Calculated properties

Cu$_2$Se$_3$S (Pm)
functional: r2SCAN
electric field gradient (EFG) V$_{zz}$ at sulfur nuclei: 17.2 ×10²¹ V/m²
S quadrupolar asymmetry parameter η$_Q$: 0.10
magnitude of the S quadrupole coupling constant: 28.9 MHz
maximum sulfur nuclear quadrupole resonance (NQR) frequency: 14.5 MHz

Cs$_2$PdTeS (Imm2)
functional: r2SCAN+rVV10
electric field gradient (EFG) V$_{zz}$ at sulfur nuclei: -8.77 ×10²¹ V/m²
S quadrupolar asymmetry parameter η$_Q$: 0.23
magnitude of the S quadrupole coupling constant: 14.7 MHz
maximum sulfur nuclear quadrupole resonance (NQR) frequency: 7.42 MHz

YPd$_7$Ga$_2$ (I4/mmm)
functional: r2SCAN
electric field gradient (EFG) V$_{zz}$ at yttrium nuclei: -1.21 ×10²¹ V/m²
Y quadrupolar asymmetry parameter η$_Q$: 0.00
electric field gradient (EFG) V$_{zz}$ at gallium nuclei: -0.70 ×10²¹ V/m²
Ga quadrupolar asymmetry parameter η$_Q$: 0.00
magnitude of the Ga quadrupole coupling constant: 2.91 MHz
maximum gallium nuclear quadrupole resonance (NQR) frequency: 1.45 MHz

Cs$_2$Rh$_3$S$_4$ (Fmmm)
functional: r2SCAN+rVV10
electric field gradient (EFG) V$_{zz}$ at cesium nuclei: -4.81 ×10²¹ V/m²
Cs quadrupolar asymmetry parameter η$_Q$: 0.19
magnitude of the Cs quadrupole coupling constant: 0.399 MHz
maximum cesium nuclear quadrupole resonance (NQR) frequency: 0.085 MHz
electric field gradient (EFG) V$_{zz}$ at sulfur nuclei: -4.68 ×10²¹ V/m²
S quadrupolar asymmetry parameter η$_Q$: 0.05

DyAgTe$_2$ (P$\bar{4}$2$_1$m)
functional: r2SCAN+rVV10
electric field gradient (EFG) V$_{zz}$ at silver nuclei: 4.35 ×10²¹ V/m²
Ag quadrupolar asymmetry parameter η$_Q$: 0.00
electric field gradient (EFG) V$_{zz}$ at tellurium nuclei: 12.8 ×10²¹ V/m²
Te quadrupolar asymmetry parameter η$_Q$: 0.89

Y3Pt3Zn (Cmcm)
functional: r2SCAN
electric field gradient (EFG) V$_{zz}$ at zinc nuclei: 10.1 ×10²¹ V/m²
Zn quadrupolar asymmetry parameter η$_Q$: 0.31
magnitude of the Zn quadrupole coupling constant: 29.8 MHz
maximum zinc nuclear quadrupole resonance (NQR) frequency: 8.77 MHz

K3TcO2(CN)4 (P-1)
functional: r2SCAN
electric field gradient (EFG) V$_{zz}$ at technetium nuclei: -11.1 ×10²¹ V/m²
Tc quadrupolar asymmetry parameter η$_Q$: 0.12
magnitude of the Tc quadrupole coupling constant: 34.6 MHz
maximum technetium nuclear quadrupole resonance (NQR) frequency: 5.77 MHz
electric field gradient (EFG) V$_{zz}$ at oxygen nuclei: -7.40 ×10²¹ V/m²
O quadrupolar asymmetry parameter η$_Q$: 0.03

ScFe4Ge6 (Fmm2)
functional: r2SCAN
electric field gradient (EFG) V$_{zz}$ at scandium nuclei: 4.45 ×10²¹ V/m²
Sc quadrupolar asymmetry parameter η$_Q$: 0.55
magnitude of the Sc quadrupole coupling constant: 23.7 MHz
maximum scandium nuclear quadrupole resonance (NQR) frequency: 4.92 MHz